Formula	Space group	System	Method	Remark	Result
InCl3(OH2) → InCl3 + H2O (gas phase)	-	-	CCSD(T)//ωB97X-D3(BJ)	not checked against measurements	energy required to break the bond at T = 0 K 0.80 eV
gaseous NiO	-	name: nickel monoxide	ωB97M-V//ωB97X-D3(BJ)	not checked against measurements; a ground state's spin is unsure	EA (adiabatic) 1.38 eV; E(neutral) − E(anion) at the anion's equilibrium geometry 1.43 eV
the reaction Al(CH3)2* + ScBr3* → Al(CH3)2Br* + ScBr2* on Al/Sc-terminated Al3Sc(111)	-	-	harmonic transition-state theory on rev-vdW-DF2	this method missed its lab check on barriers; the saddle is only one stage's, and another may be higher; a lower path, on which other bonds change too, may exist; DFT didn't follow the whole path	log10 of the forward rate constant in site⁻¹ s⁻¹ at 200 °C and unit coverages 0.4; log10 of the forward rate constant in site⁻¹ s⁻¹ at 300 °C and unit coverages 2.5; log10 of the forward rate constant in site⁻¹ s⁻¹ at 400 °C and unit coverages 3.9; log10(k_rev/s⁻¹) at 300 °C, per site at unit coverages 10.3
Co in place of one Ir atom 2.2 Å below the stepped Ir(211) surface	-	-	BEEF-vdW on rescaled rev-vdW-DF2 geometries	the same calculation in rev-vdW-DF2 missed its lab check on pure metals	energy of substituting an atom from ferromagnetic solid cobalt for iridium, with the removed atom going to solid iridium -0.13 eV; seg. energy (ref. like site at depth 4.6 Å, negative favors this site) -0.29 eV
hydrogen-passivated Ge(100)-2×1 surface with one hydrogen atom on each dimer atom	-	etch step (*Ge)2GeF2 + F2(g) → (*Ge)GeF3 + *GeF (F2 breaking the Ge-Ge back bond; once the site has reacted with 1 HF), 1.28 nm² cell	r2SCAN+rVV10	-	Δμ_⊥ per cell (outward positive, post-step minus pre-step surface, any gas product gone) -0.20 e Å
amorphous 3:1:2 indium-gallium-zinc oxide	-	O atom (bonded to 2 In and 1 Ga; 2.71 Å from the defect) at an O vacancy holding two H (charge 0; as two H on metals; the missing O was bonded to 2 In and 1 Ga; nearest metals In at 1.8 Å, Ga at 2.1 Å, In at 2.4 Å, Ga at 3.1 Å and Zn at 3.4 Å)	LAK on r2SCAN geometries	such values missed their lab check; a learned potential made the glass; includes a lasting rearrangement of the glass	¹⁷O quadrupolar coupling constant C_Q 5.09 MHz
VCoB3	Cmcm	r2SCAN structure, axes c < a < b	HSE06 hybrid DFT	-	Sharvin conductance per unit area through the (111) plane 0.608 ×10¹⁵ S/m²
decomposition of chemisorbed or physisorbed CCN to surface-bound C2 and N on Al/Ir-terminated IrAl(110)	-	-	rev-vdW-DF2	-	breaking C-N bond distance at the TS 1.87 Å; TS imaginary mode frequency with a frozen slab (absolute value) 514 cm⁻¹; net Bader charge of the adsorbate at the transition state -2.22 e; zero-point energy correction to the forward activation energy -0.06 eV
polar orthorhombic (space group No. 29) Hf0.5Zr0.5O2 co-substituted with Al (6.25% of cation sites) and Ce (3.12% of cation sites) plus compensating O-site vacancies (1.56% of O sites)	-	stress-free, one quasi-random Zr15Hf14Al2CeO63 cell, uniform polarization reversal with the polar and spacer layers swapping roles	DFT (PBEsol)	the same calculation in r2SCAN+rVV10 missed its lab check; real films switch at far lower fields	intrinsic coercive field from the maximum slope of the switching path, forward 9.7 MV/cm; backward intrinsic coercive field (maximum-slope estimate from the switching path) 8.9 MV/cm
decomposition of surface-bound CH3CH(CH3)NCHCNC(CH3)CH3 to surface-bound CH3CH(CH3)NCHCNC(CH2)CH3 and hydrogen adatom on Ni(111)	-	-	RPBE//rev-vdW-DF2	-	activation energy from the adsorbed reactant 1.24 eV
amorphous InGaZnO4 of low density (5.24 g/cm³)	-	O atom (neighbours Ga at 1.82 Å (which has 4 O), Ga at 1.87 Å (3 O), In at 2.24 Å (6 O); 3.09 Å from the defect) at an O vacancy (charge +1; the missing O was bonded to 2 Ga and 1 Zn; nearest metals Zn at 1.8 Å, Ga at 1.8 Å, Ga at 2.8 Å, Ga at 3.7 Å and In at 3.9 Å)	r2SCAN meta-GGA	a learned potential made the glass; this form is never the stable one in HSE06	l = 0 component of the spin population in the atom's PAW augmentation sphere 0.005 electrons; p-electron spin moment of the atom within its PAW sphere 0.055 electrons
a free-standing (111) film of 5 cation layers cut from monoclinic (P21/c) Hf0.5Zr0.5O2	-	Hf and Zr in alternate planes, with 3 HCl taken up on each face per 49 Å² cell	r2SCAN+rVV10	not checked against measurements	diagonal component of the surface stress tensor along the 7.29 Å cell edge (tension positive) -0.57 N/m; surface stress component perpendicular to the 7.29 Å axis (positive in tension) -0.49 N/m; magnitude of the surface shear stress along the 7.29 Å cell edge 0.91 N/m
amorphous 2:1:2 indium-gallium-zinc oxide	-	O atom (neighbours Ga at 1.91 Å (which has 5 O), In at 2.04 Å (5 O), In at 2.19 Å (6 O); 3.23 Å from the defect) at an O vacancy holding one H (charge -1; as H on metal; the missing O was bonded to 3 In; nearest metals In at 2.1 Å, In at 2.1 Å, In at 2.2 Å, Ga at 3.3 Å and In at 3.3 Å)	HSE06 ΔSCF on r2SCAN geometries	not checked against measurements; a learned potential made the glass; metals trap two of the electrons, and in HSE06 such forms are almost never as stable as charge +1; without the cell's charged background, about 0.2 eV higher per unit of positive charge	O 1s BE shift vs. mean O BE of the defect-free film -0.93 eV
Co(0001) with adsorbed CoCl2	-	-	optB88-vdW//rev-vdW-DF2	the same calculation in rev-vdW-DF2 missed its lab check on binding energies	adsorption free energy in the harmonic approximation at 200 °C and 10 Pa -2.01 eV; adsorption free energy in the harmonic approximation at 300 °C and 10 Pa -1.75 eV; adsorption free energy in the harmonic approximation at 400 °C and 10 Pa -1.49 eV
C	Fd-3m	Co on C's site	r2SCAN with HSE06 band edges	this method missed its lab check on levels	ZPL of the conduction-band-to-defect transition (initial charge state +1) 3.11 eV; relaxation energy for electron capture in charge state +1 0.28 eV; mean phonon energy ħω for electron capture at q = +1 93 meV; lower limit on the Huang–Rhys factor for electron capture by a center of charge +1 3.0; classical energy barrier to non-radiative electron capture by the defect in charge state +1 7.33 eV; photoluminescence linewidth at room temperature for recombination of a conduction-band electron with the defect in charge state +1 0.39 eV
rhenium	P6_3/mmc	H hopping between interstitial positions	r2SCAN meta-GGA	this method missed its lab check on activation energies	classical migration barrier in the [001] direction (no zero-point correction) 0.45 eV; energy barrier to diffusion along [001] with zero-point correction 0.54 eV
Ta2Si	I4/mcm	0.2 at.% excess Si	RPBE + transition-state theory with r2SCAN vibrations	the same calculation in r2SCAN missed its lab check on diffusion in compounds; a lower path may exist	Arrhenius activation energy of the c-axis mass-transport diffusion coefficient of Ta (not the tracer coefficient) at 300 °C 4.14 eV; log10 of the mass-transport (non-tracer) diffusion coefficient of Ta along the c axis in cm²/s at 100 °C -60.4; log10 of the mass-transport (non-tracer) diffusion coefficient of Ta along the c axis in cm²/s at 300 °C -40.9; log10 of the mass-transport (non-tracer) diffusion coefficient of Ta along the c axis in cm²/s at 400 °C -35.5
N vacancy close to the Si(001)/Si4O5N2 interface	-	1.7 Å into the amorphous Si4O5N2 from interface 1, at a site bonded to 3 Si, Fermi level at the VBM of Si, against N2 molecules	r2SCAN meta-GGA	one site in one model; a lower state of another sort isn't counted; not checked against measurements	formation energy (q = 0) 4.91 eV
zincblende Ge0.5Si0.5	F-43m	Li(Si) center	r2SCAN with HSE06 band edges	a further charge may be stable	highest stable charge q 0.00 e; lowest stable charge state -2 e
amorphous indium zinc oxide (1:3 In:Zn) with one O replaced by F	-	mean over sites, Fermi level at the conduction band minimum, against ½F2 and ½O2	DD-PBE0	a learned potential made the glass; not checked against measurements; some sites trap no further electrons	defect formation energy, q = +1 -0.79 eV
α-cristobalite SiO2(101) surface with 4.9 single silanol groups per nm²	-	Si atom (in Cl3Si; bonded to 3 Cl, and to O of the surface) of the adsorbed product of the step O-SiMe3* + SiCl4 → O-SiCl3* + SiMe3Cl (earlier: SiMe3(NMe2) binds at O-H and loses NMe2 as HNMe2), coverage 0.61 per nm²	r2SCAN on r2SCAN+rVV10 geometries	the product may have lower forms	initial-state Bader charge of Si (no core hole) 3.01 e; Bader atomic charge q(Si) in the core-hole final state, hole charge counted 2.68 e; Bader electrons gained by the adsorbate upon core-hole creation (overestimates the charge transfer) 0.22
2×2 Al adatom structure of clean AlN(000-1)	-	reaction Ga(CH3)3(g) → Ga(CH3)2* + CH3* (dissociative adsorption; Ga(CH3)2 goes to the N rest atom and CH3 to the Al adatom) at an adatom and the nearest rest atom (bare Al and bare N), 1.00 nm² cell	RPBE//r2SCAN+rVV10	not checked against measurements	binding energy before reaction (negative if bound) -1.39 eV; ΔE_rxn from the separated reactants to the product -2.32 eV
gaseous Rh(Me-amd)(C2H4)2	-	name: (N,N'-dimethylacetamidinato)bis(ethylene)rhodium	B2GP-PLYP-D3(BJ)//ωB97X-D3(BJ)	not checked against measurements	first vertical ionization energy 7.33 eV; adiabatic ionization energy 7.04 eV; EA (adiabatic) -0.01 eV
La on Ti's site in a stack of monoclinic HfO2(010) between TiN(001) electrodes	-	1.0 Å from the electrode's outer plane at interface 1, at a site bonded to 5 N + 1 O, 9.4×10¹³ per cm²	DFT (PBEsol)	one site in one model; includes a wider rearrangement of the stack; only its sign was checked against measurements	shift in electron barrier height (positive if the EWF increases) -0.10 eV
rocksalt magnesium oxide	-	P(O) center, charge 0, spin 1/2, about D3d symmetry	DD-PBE0 on HSE06 geometries	-	integrated spin density summed over all Mg sites 0.16 electrons; integrated spin density summed over all O sites 0.23 electrons; integrated spin density summed over all P sites 0.61 electrons
bridged organosilica glass (SiCOH) with 25% CH2 and 75% O bridges (simulated as Si32C16O48H32)	-	reaction Si-C + H2O → Si-OH + H-C of one molecule with one Si-C bond, at one 1.84 Å bond picked for a low transition state, with the attacked Si bonded to 2 O and 2 C, and the leaving C to 2 H and 2 Si at angles of 105°, 113° and 122° to the bond	r2SCAN on r2SCAN+rVV10 geometries	barely checked against measurements; the glass is a bond-switching model; probably about 0.2 eV too low, to judge by coupled cluster on molecules	TS energy (relative to the isolated molecule and bare glass) 1.79 eV; barrier height from the molecule's lowest-energy configuration adjacent to the bond 2.06 eV
rutile-type TiO2 with 1 substitutional Y on the Ti sublattice and 1 interstitial Li per 8-formula-unit cell	-	lowest arrangement found, stress-free, space group P1, the ideal rutile cell's axes a ≤ b	PBEsol on r2SCAN+rVV10 geometries	this method missed its lab check	ion-clamped dielectric constant in the a direction 5.67; ε_∞ along b 5.89; high-frequency dielectric constant along c 6.94
LiCaSn	P-6m2	r2SCAN structure	LAK	-	mean Fermi velocity v_F 4.76 ×10⁵ m/s
thermal ALD cycle Ru(CO)5/purge/O2/purge/NH3/purge for Ru growth on Ru(0001)	-	doses: 10 Pa for 2 s then 100 Pa for 10 s then 100 Pa for 10 s, with 5 s purges	a mean-field microkinetic model on optB88-vdW//rev-vdW-DF2 (worse than guessing on published processes)	this model missed its lab check; the model has no sink for the precursor's carbon, so any that stays limits growth; no sign that the precursor is stable	top of the ALD temperature window over a 50 to 400 °C sweep 50 °C
H-passivated Si(100)-2×1 with each dimer atom bonded to one H	-	reaction [C4H9O3P]H* + HfCl4 → [C4H9O3P]HfCl3* + HCl at a full inhibitor layer of butylphosphonic acid (bound by BuPO3H2 + H* → PC4H10O3* + H2; 5.1 per nm²), 1.18 nm² cell, gas at 10 Pa	transition-state theory on ωB97M-V//r2SCAN+rVV10	not checked against measurements; a chelated product may be lower; from a constrained structure, not a true saddle; the products lie above the transition state; with estimated vibrations	log10 of the site-normalised net rate (s⁻¹) at 150 °C, parallel reactions not considered -16.3; log10 of the site-normalised net rate (s⁻¹) at 250 °C, parallel reactions not considered -12.8; log10 of the site-normalised net rate (s⁻¹) at 350 °C, parallel reactions not considered -10.5
reaction CH4* → CH3* + H* on Al-terminated θ-CuAl2(001) precovered with 4.1 CH3 per nm²	-	1.46 nm² cell	RPBE//rev-vdW-DF2	the surface itself rearranges	activation energy from the adsorbed reactant 1.71 eV; reverse barrier height, E_b,rev, from products at infinite separation on the surface 1.22 eV; E_a,app (from the gas-phase reactant) 1.69 eV; ΔE_a,app (covered − clean), with gas-phase reference states 0.04 eV
hydroxylated monoclinic HfO2(-111), with 2.3 terminal OH and 2.3 bridging OH per nm²	-	surface Hf atom (bonded to 6 O, and to O of the adsorbate; 1.9 Å below the adsorbate-free surface's top heavy atom) beside reacted SOCl2 (split into ClOS (on Hf and O) and Cl (on Hf)), coverage 0.76 per nm²	r2SCAN ΔSCF on r2SCAN+rVV10 geometries	its lab check passed, but had no case like this; other products may be lower; less sure for a transition metal in a compound	Hf 4f7/2 relative binding energy (substrate line set to zero) 0.15 eV; ΔBE_initial(Hf 4f7/2) vs. substrate peak 0.09 eV; Hf 4f7/2 core-level shift from the substrate line (final-state part only) 0.06 eV